Computed values

SiCl2 adsorbed on Ni-terminated δ-Ni2Si(100) (axes b < a < c) precovered with 13.4 Si per nm², 1.05 nm² cell by rev-vdW-DF2 (remark: the surface itself rearranges; the layer rearranges into a higher form than its reference, and a lower one may exist) → minimum Si-Si bond length between adsorbate and surface 2.34 Å, Cl-Si bond length of the adsorbed species 2.09 Å